When Nb3Te2Se4 (space group P1) is calculated with LDA, the N(E) within ~0.4 eV of EF is 0.753 states/eV per atom and the mixing energy relative to NbSe2 and NbTe2 in the R3m structure is 5.884 meV/atom. When Ga substituting for Si (10-fold site) in Co2AuSi4 (space group R-3m) (1 in 16) is calculated with r²SCAN, the N(E) within ~0.4 eV of EF is 0.374 states/eV per atom. We ran r²SCAN on a Ni substitutional on Pt (4-fold site) in AlPt3Ca2Si4 (space group #21) (1 in 9) and found that its N(E) within ~0.4 eV of EF is 0.347 states/eV per atom. We ran r2SCAN+rVV10 on a W substitutional on Ta in TaTiBa2O6 (space group #225) (1 in 4) and found that its N(E) within ~0.4 eV of EF is 0.240 states/eV per atom. When a neutral vacancy on the N sublattice in cubic antiperovskite SnBa3N (40-atom cell) is calculated with HLE17 (remark: doubtful), the N(E) within ~0.4 eV of EF is 0.971 states/eV per atom. When a Pb substitutional on Ti in Au2Ti (space group #139) (1 in 9) is calculated with PBEsol, the N(E) within ~0.4 eV of EF is 0.664 states/eV per atom, the spin polarization around the Fermi energy is 17.15 %, the total magnetic moment per cell is 2.075 Bohr magnetons and the largest atomic spin magnetic moment is 0.258 Bohr magnetons. When CsCl-type FeCo is calculated with PBEsol, the N(E) within ~0.4 eV of EF is 0.899 states/eV per atom, the spin polarization around the Fermi energy is -66.46 % and the largest atomic spin magnetic moment is 2.701 Bohr magnetons. As measured, it has an ordered moment of 2.9 μB (for Fe, ordered alloy, neutron diffraction and magnetometer). When a neutral Ir vacancy (next to 3 Cu and 9 Ir) in Ir3Cu (space group C2/m) (36-atom cell) is calculated with r²SCAN, the N(E) within ~0.4 eV of EF is 0.920 states/eV per atom. We ran PBEsol on a neutral C interstitial in Mg6Ir (space group Cmcm) (42-atom cell) and found that its N(E) within ~0.4 eV of EF is 0.428 states/eV per atom. When a neutral vacancy on the Hf sublattice in PdZr2Hf (space group #123) (32-atom cell) is calculated with vdW-DF-cx, the N(E) within ~0.4 eV of EF is 1.001 states/eV per atom. When a neutral S vacancy (site 3 of 4) in Nb2WVS8 (space group Pmm2) (24-atom cell) is calculated with rVV10, the N(E) within ~0.4 eV of EF is 0.597 states/eV per atom. We ran HSEsol on SnW3 (space group #223) and found that its N(E) within ~0.4 eV of EF is 0.413 states/eV per atom. We ran BEEF-vdW on a neutral vacancy on the Te sublattice (site 3 of 5) in Ti3Te5 (space group #2) (32-atom cell) and found that its N(E) within ~0.4 eV of EF is 0.854 states/eV per atom. When a neutral Ni vacancy (next to 4 Au, 4 In and 3 Ni) in Ni2AuIn2 (space group P3m1) (30-atom cell) is calculated with HSE06, the N(E) within ~0.4 eV of EF is 0.401 states/eV per atom. When a neutral As vacancy in CaCu6As2 (space group P4/mmm) (36-atom cell) is calculated with r²SCAN, the N(E) within ~0.4 eV of EF is 0.294 states/eV per atom. When a Zn substitutional on Cu in Cu4AuEr (space group #216) (25% Zn) is calculated with PBEsol+D3(BJ)+U+SOC (remark: doubtful: the cells may be in different spin or electronic states, so their differences needn't come from the stated change), the N(E) within ~0.4 eV of EF is 0.395 states/eV per atom, the total magnetic moment per cell is 2.886 Bohr magnetons, the largest atomic spin magnetic moment is 2.845 Bohr magnetons and the maximum absolute local orbital moment is 3.320 Bohr magnetons. When a Ga substitutional on As (4-fold site) in NiCoLaAs2 (space group #67) (1 in 12) is calculated with HSE06, the N(E) within ~0.4 eV of EF is 0.393 states/eV per atom. We ran r2SCAN+rVV10 on a Zn substitutional on Ca in Cu2CaO3 (space group #59) (1 in 8) and found that its N(E) within ~0.4 eV of EF is 0.275 states/eV per atom. When a B substitutional on O in MgSr3O (space group #221) (1 in 8) is calculated with LDA, the N(E) within ~0.4 eV of EF is 0.791 states/eV per atom. When an As substitutional on P in CoIrLaP2 (space group #119) (10% As) is calculated with PBEsol, the N(E) within ~0.4 eV of EF is 0.657 states/eV per atom. We ran LAK on a neutral vacancy on the Bi sublattice in BiNiAu (space group #216) (24-atom cell) and found that its N(E) within ~0.4 eV of EF is 0.613 states/eV per atom. We ran vdW-DF-cx on an Ag substitutional on Zn (next to 4 Nb and 8 Zn) in Zn6NbZr (space group #123) (1 in 24) and found that its N(E) within ~0.4 eV of EF is 0.582 states/eV per atom. When the neutral H interstitial in Ag3Pd2Mg3 (space group #189) (24-atom cell) is calculated with r2SCAN+rVV10, the N(E) within ~0.4 eV of EF is 0.299 states/eV per atom. We ran mBEEF on GaMg2 (space group #159) and found that its N(E) within ~0.4 eV of EF is 0.335 states/eV per atom.